First-principles data

formula & case & theory & remark & G(top) − G(bottom) at 25 °C for the two points that set the ωB97M-V barrier [kJ/mol] \\
\hline
the aqueous cleavage of the In-As bond of In(OH)2(H2O)-AsH2 (a cluster model of InAs) by H2SO4 & 3 further explicit waters, etchant at 1 mol/L, its parts already together, a path on which the metal first binds the new group & B3LYP-D4/C-PCM & this method missed its lab check; the metal has fewer neighbors than in many solids, so may react far more easily than its film; the metal may hold too few waters; ωB97M-V's barriers on metals are below measured ones & 90.2 \\